Simulation summary

## low-density a-InGaZnO₄ (ρ = 4.75 g/cm³), O atom (of a hydroxyl; neighbours Ga at 1.87 Å (which has 4 O), In at 2.21 Å (6 O); H at 0.964 Å; 0.96 Å from the defect) at interstitial H (charge +1; as a hydroxyl; nearest metals Ga at 2.4 Å, In at 2.7 Å, Ga at 3.3 Å, Zn at 3.5 Å and Ga at 3.7 Å)
HSE06 on r2SCAN geometries results
remark: such values missed their lab check; a learned potential made the glass; the sign means little, as η is near 1
C_Q(¹⁷O): 7.61 MHz
asymmetry parameter η of the electric field gradient tensor: 0.88